- SrCaMo2O8 in I-4: PBEsol electron effective mass 2.65 electron masses
- LaIrAu in P-6m2: PBEsol volume 23 Å³ per atom
- Ta3CN2 in Ima2: LDA density of states within about 0.4 eV of the Fermi level 0.236 states/eV per atom
- Sc2GaAlN4 in P2/m, uniaxially strained by +1% along [100]: PET-OMat-S (machine-learned potential) volume 10 Å³ per atom